Simulation summary

Crystal  Symmetry  System  Method  Result
NbSnS4  -  sheet  PBE  near-Fermi-level density of states (DOS, window half-width ≈ 0.2 eV) 0.457 states/eV per atom
Pt2ZnSn  F-43m  at 8 GPa  PBEsol  near-Fermi-level density of states (DOS, window half-width ≈ 0.2 eV) 0.463 states/eV per atom; average electron speed at the Fermi level 7.295 10⁵ m/s
TiCu  P-6m2  -2.4% biaxial strain in the (0001) plane, other dimensions held  WC  near-Fermi-level density of states (DOS, window half-width ≈ 0.2 eV) 0.952 states/eV per atom; average electron speed at the Fermi level 3.207 10⁵ m/s
Cu2SnSiO6  R3  -  PBEsol  near-Fermi-level density of states (DOS, window half-width ≈ 0.2 eV) 0.607 states/eV per atom; spin polarization near the Fermi level -99.62 %; maximum local spin moment 0.655 μ_B
PbSb  P-6m2  -  TPSS  near-Fermi-level density of states (DOS, window half-width ≈ 0.2 eV) 0.559 states/eV per atom; average electron speed at the Fermi level 10.97 10⁵ m/s
NiRu  P4/mmm  -  revPBE  near-Fermi-level density of states (DOS, window half-width ≈ 0.2 eV) 1.428 states/eV per atom; average electron speed at the Fermi level 3.625 10⁵ m/s
zirconium(I) chloride  -  sheet, -0.8% equibiaxial in-plane strain  LDA  near-Fermi-level density of states (DOS, window half-width ≈ 0.2 eV) 0.268 states/eV per atom; strain energy 1.395 meV per atom; avg. in-plane σ2D (tension > 0) -1.191 N/m
Zr2CrB2  P4/mbm  spin-polarized, FM  SCAN  near-Fermi-level density of states (DOS, window half-width ≈ 0.2 eV) 0.622 states/eV per atom; spin polarization near the Fermi level -67.38 %; maximum local spin moment 2.012 μ_B